Calculated properties

compound, space group, system, theory, remark, result
SnCu₂Bi, "Pmmn, No. 59", -, PBEsol, -, theoretical density 9.209 g/cm3; ⟨dNN⟩ 2.626 Å; lattice constant a 4.096 Å; b-axis length 6.643 Å; lattice parameter c 6.027 Å; mean distance between the bismuth site and the 12 closest atoms 3.217 Å
ζ′-GaAg₂, -, at 1.5 GPa, PBE, doubtful, density of states at the Fermi energy 0.344 states/eV per atom
Mo₃NbAs₄, "Pm, No. 6", +0.5% biaxial strain in the (001) plane, PBEsol, -, density of states within about 0.2 eV of the Fermi energy 0.580 states/eV per atom; energy relative to the unstrained structure 0.484 meV/atom; mean in-plane stress (negative in compression) 1.018 GPa
TiHfSn₂O₆, "Pmm2, No. 25", -, MACE-MPA-0 (machine-learned potential), -, ΔEf -2.5 eV per atom
Al₂Au₂Th, "P4/nmm, No. 129", -, r2SCAN, without LO-TO splitting, highest Γ-point phonon frequency 337 cm^-1
SnSiO3, Cm, -, PBE+D3(BJ), -, atomic volume 13 Å3/atom
TaScLaKO₆, "P4mm, No. 99", -, PBEsol, -, ΔEf -3.2 eV per atom
SnCu₃Pt₃Sb, "Pmm2, No. 25", -, PBE, -, atomic volume 16 Å3/atom